Formula	Case	Theory	Remark	Result
amorphous Si4O5N2	F on O's site, mean over sites	HSE	this method failed its lab check in oxides; a learned potential made the glass; HSE06 spreads holes too much in silica; only 2 of 6 sites gave a value	defect U_eff, charge state 0 0.10 eV
non-crystalline Si32Se68	-	r2SCAN with HSE06's shift	a learned potential made the glass; this method failed a lab check: Tauc gap, between like materials	computed Tauc gap 2.662 eV